Simulation summary

Calculations on an In atom (with a share of the trapped electrons; neighbours O at 2.07, 2.09 and 2.21 Å; nearest metal Zn at 2.63 Å; 1.83 Å from the defect) at an O vacancy holding one H (charge -1; as H on metal; the missing O was bonded to 2 In, 1 Ga and 1 Zn; nearest metals Zn at 1.8 Å, In at 1.8 Å, Ga at 1.9 Å, In at 2.7 Å and Ga at 3.3 Å) in amorphous InGaZnO4 (cooled at 270 K/ps) with r²SCAN ΔSCF (remark: not checked against measurements; a learned potential made the glass; it may ionize in a larger cell; metals trap two of the electrons, and in HSE06 such forms are almost never as stable as charge +1; includes a lasting rearrangement of the glass; without the cell's charged background, about 0.2 eV higher per unit of positive charge) yield a ΔBE(In 3d) relative to the In mean in the defect-free film of -0.92 eV.
With rev-vdW-DF2, we obtain for an adlayer of NH3 on Mo/Si-terminated tetragonal MoSi2(110) (1.25 nm² cell) (remark: not checked against measurements; the program warned about an electronic state) an average adsorption energy per adsorbate at a coverage of 5.6 nm⁻² (negative if bound) of -0.89 eV.
Calculations on a C dangling bond back-bonded to three Si atoms near the Al2O3/4H-SiC(0001) interface (0.9 Å into the 4H-SiC from interface 2, the C face, (000-1), of 4H-SiC against Al2O3, total charge 0, reaction: C• + H2 → C-H + H) with HISS (remark: one path at one site in one model; the released atom ends up bonded, not free; the products have a lower arrangement; the same calculation in HSE06 missed its lab check) yield an activation energy of the reverse reaction of 0.35 eV and an energy difference between final and initial states, E_f − Ei of -0.25 eV.
With r²SCAN-D4//PBE0-D3(BJ), we obtain for the gas-phase reaction [La(SiH3)3]2 → 2 La(SiH3)3 (remark: not checked against measurements; a species has a lower, rearranged form) an enthalpy of dissociation at 298 K of 359.3 kJ mol⁻¹.
Calculations on gaseous Al(PH3) (name: (phosphine)aluminium) with binary-encounter-Bethe (BEB) theory on Hartree-Fock orbitals with an ωB97M-V threshold (remark: not checked against measurements) yield a total electron impact ionisation cross-section at 50 eV of 10.5 Å², a total electron impact ionisation cross-section at 70 eV of 9.84 Å², a total electron impact ionisation cross-section at 100 eV of 8.68 Å², a total electron impact ionisation cross-section at 200 eV of 6.04 Å², a total electron impact ionisation cross-section at 500 eV of 3.21 Å² and a total electron impact ionisation cross-section at 1000 eV of 1.87 Å².
With r²SCAN+rVV10//rev-vdW-DF2, we obtain for CH3CH2CH2(ads) → CH3CHCH2(ads) + H(ads) on the Co(0001) surface (remark: the same calculation in rev-vdW-DF2 missed its lab check) an activation barrier relative to the adsorbed reactant of 0.14 eV.
With PBEsol, we obtain for Si at the Σ9 (221)[1-10] symmetric tilt grain boundary in bcc Mo (one solute atom per 0.89 nm²) (remark: the same calculation in r2SCAN missed its lab check) a minimum segregation energy over all sites, relative to a substitutional site in bulk Mo (negative if bound) of -1.24 eV.
With r²SCAN-D4//ωB97X-D3(BJ), we obtain for gaseous MoF2(OH) (name: difluoro(hydroxo)molybdenum) (remark: the doublet is spin-contaminated, so the true gap may differ much) an Eel(doublet) − Eel(quartet) of 0.51 eV.
Calculations on SnO2 in its anatase form (zero applied stress) with LDA (remark: the same calculation in r2SCAN+rVV10 missed its lab check) yield an energy relative to rutile of 270.1 meV per formula unit.
With ωB97M(2)//PBE0-D3(BJ), we obtain for the gas-phase reaction Ti(C5Me5)(OMe)3 → Ti(C5Me5)H(OMe)2 + HCHO (remark: not checked against measurements) a ΔH(298 K) of reaction of 213.3 kJ mol⁻¹.
Calculations on interstitial hydrogen in amorphous gallium zinc oxide (Ga:Zn = 2:1) (168-atom model no. 6) with HSE06 + transition-state theory with r²SCAN prefactors (remark: a learned potential made the glass; the activation energy is too high, to judge by measurements) yield a trap-limited defect diffusivity at 100 °C as log10(D in cm²/s), EF at the CBM, trapping in charge state -1 of -18.7, a trap-limited defect diffusivity at 200 °C as log10(D in cm²/s), EF at the CBM, trapping in charge state -1 of -15.0, a trap-limited defect diffusivity at 300 °C as log10(D in cm²/s), EF at the CBM, trapping in charge state -1 of -12.6 and a trap-limited defect diffusivity at 400 °C as log10(D in cm²/s), EF at the CBM, trapping in charge state -1 of -10.9.
With r2SCAN, we obtain for interstitial H in amorphous In-Ga-Zn-O with an In:Ga:Zn atomic ratio of 2:1:2 (161-atom model no. 5) (remark: a learned potential made the glass; not checked against measurements) a mean O-site energy relative to the most stable form identified, over all O sites, +1 charge state of 1.05 eV and an energy standard deviation across all O sites, charge +1 of 0.40 eV.